Simulation summary

compound	space group	system	method	remark	result
In₂Sc₂La₂O	I4/mmm	-	PBEsol	-	a-axis lattice constant 4.497 angstrom; length of lattice vector c 16.50 angstrom; mass density 6.106 g/cc; nearest-neighbor distance averaged over all atoms 2.615 angstrom
GaInPt₄Y₂	P3̄m1	-	OFR2	-	cell volume per atom 19.1 A^3/atom
In₂Cd₂AuRu	P4/mmm	-	HSE12s	doubtful	electronic DOS in a window of about ±0.4 eV centered on the Fermi energy 0.420 states/eV per atom
Mn₆Mo₂NbSi₃	C2/m	-	PBEsol	-	formation enthalpy -0.34 eV/atom
AgPd	Pmmn	-	r2SCAN+rVV10	-	⟨v_F⟩ 4.619 10⁵ m/s
Rb₃K₃H₄F₂	C2	-	BLYP+D3	-	formation enthalpy -1.30 eV/atom
AlTi₂C MAX phase	P6₃/mmc	-2% uniaxial strain along [1-100]	HSE06	-	electronic DOS in a window of about ±0.2 eV centered on the Fermi energy 0.241 states/eV per atom; strain energy per atom 5.907 meV per atom; tension-positive uniaxial stress -6.835 GPa
Sc₆As₄SeS	C2	-	r2SCAN	-	a-axis lattice constant 6.668 angstrom; unit-cell parameter b 11.53 angstrom; length of lattice vector c 6.660 angstrom; mass density 4.684 g/cc; nearest-neighbor distance averaged over all atoms 2.690 angstrom; β (conventional cell) 109.5 deg
Mg₂STe	P1	-	MS0	-	formation enthalpy -1.24 eV/atom
Li₈Se₃SO₁₆	P2	-	r2SCAN	-	conduction-band effective mass 0.79 mₑ
Y2HgAl	P4/mmm	-	r2SCAN	-	cell volume per atom 24.5 A^3/atom
TaCuAgAl	F-43m	-	r2SCAN	-	cell volume per atom 15.5 A^3/atom
C₂₄H₁₅PF₆O₈S₈	P1̄	-	HISS+SOC	-	theoretical lowest direct bandgap 0.219 eV
sodium hydroselenide	Cc	-	PBEsol	-	median ħω of optical transitions 6.663 eV
HfBa₂OS₃	Immm	+0.5% biaxial strain in the (001) plane	evGW0@r2SCAN	-	theoretical lowest direct bandgap 3.237 eV
V₃B₄	Immm	-	HSE06	-	theoretical VBM–CBM gap 0.00 eV
RaAs₂O₆	P3̄1m	+2.4% uniaxial strain along [1-100]	r2SCAN	-	theoretical lowest direct bandgap 4.086 eV
Rh7Sn3	C2/m	-3% uniaxial strain along [010]	r2SCAN	-	a-axis lattice constant 14.44 angstrom; unit-cell parameter b 3.925 angstrom; length of lattice vector c 5.634 angstrom; mass density 11.61 g/cc; nearest-neighbor distance averaged over all atoms 2.702 angstrom; distance from tin to the closest atom in its first coordination shell 2.657 angstrom
VAu₂BaSe₄	I222	spins alternating (110) planes	PBEsol	-	magnetic moment 0.00 μB per atom
Ga₄ZnAu₃Sr₂	P4̄m2	-	AM05	doubtful: it includes the strain energy of another functional's geometry	formation enthalpy -0.54 eV/atom
MoRu5Si4	P4/mmm	-	HSE06	-	stiffness matrix element C33 523.0 GPa; stiffness matrix element C44 56.71 GPa; ν (Hill average) 0.343; longitudinal wave speed c_L in a polycrystal 6.828 km s⁻¹; shear sound speed (polycrystalline) 3.334 km s⁻¹; θ_D from the mean sound velocity 479.3 K
Fe₃MnB₄	C2/c	-	PBEsol	-	magnetic moment 0.65 μB per atom
PbBaTeO₆	P312	-	PBEsol	-	low-frequency dielectric constant 11.5
Na3Cu3P2S8	P1	-	r2SCAN	doubtful	direction-averaged hole mass m_h (harmonic mean) 1.152 mₑ